{"formula": "reaction Ru(chd)(CO)3* + O* → Ru(chd)(CO)2* + CO2* on Ru(10-11)", "case": "chd: 1,3-cyclohexadiene", "xc": "harmonic transition-state theory on r2SCAN+rVV10//rev-vdW-DF2", "remark": "the same calculation in rev-vdW-DF2 missed its lab check on barriers; only an estimate, as no saddle converged", "log10(kf/s⁻¹) at 200 °C, per site at unit coverages": -5.1, "log10(kf/s⁻¹) at 300 °C, per site at unit coverages": -1.9, "log10(kf/s⁻¹) at 400 °C, per site at unit coverages": 0.4, "log10 of the reverse rate constant in s⁻¹ at 300 °C, per site at unit coverages": 5.5}
{"formula": "oxygen vacancy in 1:3:2 amorphous In-Ga-Zn oxide (In:Ga:Zn cation ratio)", "case": "168-atom cell, configuration 4", "xc": "HSE06 (relaxed in HSE06) + transition-state theory with r2SCAN prefactors", "remark": "a learned potential made the glass; not checked against measurements; corrected for the glass's own relaxation", "log₁₀ D_eff (cm² s⁻¹) at 100 °C, accounting for trapping in charge state 0, with the Fermi level at the conduction-band minimum": -25.8, "log₁₀ D_eff (cm² s⁻¹) at 200 °C, accounting for trapping in charge state 0, with the Fermi level at the conduction-band minimum": -20.5, "log₁₀ D_eff (cm² s⁻¹) at 300 °C, accounting for trapping in charge state 0, with the Fermi level at the conduction-band minimum": -17.0, "log₁₀ D_eff (cm² s⁻¹) at 400 °C, accounting for trapping in charge state 0, with the Fermi level at the conduction-band minimum": -14.5}
{"formula": "4H-SiC", "case": "complex formed by boron substituting for silicon and the carbon vacancy, at the h site of C and the k site of Si, spin moment 1 μB in charge state 0 and 0 μB in charge state -1", "xc": "HSE06", "generalised configuration coordinate offset ΔQ between the 0 and -1 charge states [amu^½ Å]": 1.67, "largest single-atom relaxation between charge states 0 and -1 [Å]": 0.22}
{"formula": "amorphous HfO2 surface bearing 6.7 OH groups per nm²", "case": "reaction O-H* + HfCp(NMe2)3 → O-Hf(C5H5)(NMe2)2* + HNMe2 (HfCp(NMe2)3 = (cyclopentadienyl)tris(dimethylamido)hafnium) at a full inhibitor layer of butylphosphonic acid (bound by BuPO3H2 + OH* → PC4H10O3* + H2O; 3.3 per nm²), less one molecule per cell,, surface cell area 1.19 nm²", "xc": "r2SCAN+rVV10", "remark": "not checked against measurements; from a constrained structure, not a true saddle; one patch of a glass that a learned potential made", "transition-state energy relative to the separated reactants [eV]": -1.08, "activation energy from the adsorbed state [eV]": 0.13, "ΔETS, inhibited minus uninhibited surface, each at its best site [eV]": 0.65}
{"formula": "amorphous ternary oxide containing indium and zinc in a mole ratio of 1 to 1", "case": "O atom (bonded to 2 In and 1 Zn; 2.82 Å from the defect) at an O vacancy (charge +2; the missing O was bonded to 3 In and 2 Zn; nearest metals In at 2.0 Å, In at 2.4 Å, Zn at 2.5 Å, Zn at 2.7 Å and In at 2.7 Å)", "xc": "LAK on r2SCAN geometries", "remark": "such values missed their lab check; a learned potential made the glass", "C_Q(¹⁷O) [MHz]": 3.43}
{"formula": "Ge(111) with a single hydrogen atom chemisorbed on each first-layer germanium atom", "case": "etch step (*Ge)SiI3 + HF(g) + H2O(g) → *GeH + H2O(g) + SiI3F(g) (HF breaking the last Si-Ge back bond, with H2O as the proton's relay), cell area 1.25 nm²", "xc": "r2SCAN+rVV10", "d(Ge–H) of the new bond in the product [Å]": 1.54}
{"formula": "amorphous Al2O3 with 7.2 OH per nm²", "case": "reaction HCOOH → O2CH* + H* (by O-H scission), 1.11 nm² cell", "xc": "ωB97M-V//r2SCAN+rVV10", "remark": "not checked against measurements; one patch of a glass that a learned potential made; the slab has a lower form", "adsorbed-product state energy with respect to the isolated reactants (with annealing of the surface) [eV]": -1.51}
{"formula": "Heusler ScPt2In", "case": "geometry optimized at the r²SCAN level", "xc": "r2SCAN+SOC + Boltzmann transport with a constant mean free path", "remark": "the same calculation in r2SCAN missed its lab check; the lattice has imaginary phonons at 295 K in one or more functionals", "295 K Hall concentration (unsigned, from the mean Hall coefficient) [×10²² cm⁻³]": 29.2, "Hall mobility μH at 295 K per nanometer of mean free path [cm²/Vs]": 0.211}